Calculated properties

At the r2SCAN+rVV10 level, the band of the Si-Si stretch of SiH2 bonded to two Si (mixed with the Si-Si stretch of SiH3 bonded to Si; one mode per cell) at the reacting site before the step Si2H5* → SiH* + SiH4(g) (at two bonded surface atoms (Si-Si2H5 and Si-H)) on Si(110) surface with all other sites capped by H (1.3 nm² per periodic cell) (remark: less sure, as it couples to atoms that were held) shows a share of the assigned vibration in the band of 50 %.
According to ωB97M-V/SMD//B3LYP-D4, the intermediate in the aqueous oxidation of the Si-Si bond of Si(NH2)3-SiH3 (a cluster model of silicon-rich nitride) by peracetic acid (3 further explicit waters, etchant at 1 mol/L, multistep oxidation; at this point: adduct) has a Wiberg bond index (WBI) for the Si-Si bond to the departing group of 0.86, an IAO-derived charge of the silicon center of 1.38 e, a leaving-silicon IAO charge of 0.30 e and a WBI of the newly formed Si–O bond of 0.51.
At the TASK on r2SCAN geometries level, zinc-blende SiC (3C, F-43m) containing 7.6×10²⁰ V atoms/cm³ in place of 1.56% of the Si atoms (non-SOC calculation, ordered array of charge-neutral dopants, undoped r2SCAN cell parameters, dopant point group -42m) (remark: not checked against measurements; another form is close in energy, and other methods may prefer it) shows a calculated average position of the spin-majority impurity-derived gap band with respect to the valence band top of 1.36 eV, a calculated E_min − E_VBM for the majority-spin impurity band in the gap of 1.29 eV, a calculated in-gap impurity band (IB) upper edge for majority spin (VBM = 0) of 1.41 eV, an electron filling of the in-gap majority-spin dopant band of 100 %, a V contribution to the majority-spin impurity band in the band gap of 82 % and a fraction of the majority-spin in-gap impurity band localized on the nearest neighbors of V of 4 %.
According to HSE06 on r2SCAN geometries, Na_i at the Si core of the vacancy-type Frank partial in carborundum (P63mc) (4H polytype, b = 1/4[0001], ξ along ⟨11-20⟩, faulted (0001) plane, lowest-energy core among those searched, 12.3 Å line length per defect) (remark: not checked against measurements) has a thermodynamically stable defect charge state at the core, midgap Fermi level of 1 e, a ground-state charge of the defect in bulk material away from the dislocation, E_F at the middle of the band gap of 1 e, a core-site defect level (+3/+2) above bulk E_v of 0.81 eV, a core-site defect level (+2/+1) above bulk E_v of 1.00 eV and a core-site defect level (+1/0) above bulk E_v of 1.79 eV.